We ran DFT (r2SCAN) on Hg_Al (site 1 of 3) in Al₇NAs₆ [R3] (site fraction 1/21) and found that its calculated largest energy gap near the Fermi level is 1.653 eV and its calculated gap between the highest occupied and lowest unoccupied levels is 0.000 eV.

We ran vdW-DF on NiAg₂CuO₄ [P2/m] (remark: doubtful: the smearing may have much effect on the result) and found that its largest single-site spin moment (m_max) is 0.001 μB.